According to hybrid DFT (HSE06), S on Si's site in zinc-blende SiGe in F-43m (an ordered alloy, charge +1, spin 1/2, about Td symmetry, nucleus: Ge with 4 Si at 2.40 to 2.41 Å, 3.83 Å from the atom with the most spin, mean of 12 alike) (remark: the isotropic part lacks core polarization) has a ⁷³Ge Fermi contact hyperfine interaction of -7.54 MHz and a ⁷³Ge axial hyperfine parameter b (defined by A∥ = a + 2b) of -0.33 MHz.
According to DD-PBE0 on HSE06 geometries, an iron substitutional on germanium (Fe_Ge) in rutile GeO2 (charge 0, spin 1, about D2h symmetry, nucleus: Ge with 6 O at 1.87 to 1.91 Å, 2.86 Å from the atom with the most spin, mean of 2 alike) (remark: the isotropic part lacks core polarization) has a ⁷³Ge Fermi contact hyperfine interaction of 1.20 MHz and a ⁷³Ge axial hyperfine parameter b (defined by A∥ = a + 2b) of -0.11 MHz.
At the hybrid DFT (HSE06) level, a defect pair of substitutional silicon and substitutional nitrogen (Si_Ge–N_Ge) in diamond-cubic Ge (at the measured lattice, charge 0, spin 1/2, about Cs symmetry, nucleus: Ge with 3 Ge at 2.44 to 2.45 Å, with the most spin) (remark: the isotropic part lacks core polarization) shows a ⁷³Ge Fermi contact hyperfine interaction of -154 MHz and a ⁷³Ge axial hyperfine parameter b (defined by A∥ = a + 2b) of -23.0 MHz.